TmAgSe2 in P-421m | HSE06 with spin-orbit coupling where it matters, averaged at 300 K, over all directions (remark: without spin-orbit coupling) | average hole effective mass (HSE06): 0.51 m_e
monoclinic BiCuO2 in P2_1/m, (0 0 1)-oriented surface | r²SCAN+rVV10 | semi-local DFT electron affinity (EA): 3.56 eV | semi-local DFT ionization potential (IP): 4.51 eV
orthorhombic Ta11Ru6Hg2 in Cmmm, (0 1 0)-oriented surface | the study of adsorption in HSE06+D4 (starting from r²SCAN's structures) | adsorption energy ΔE_O calculated with HSE06+D4: 2.35 eV
BiHfTaO6 in Pna21 | r2SCAN meta-GGA | net magnetization: 0.0 μB/atom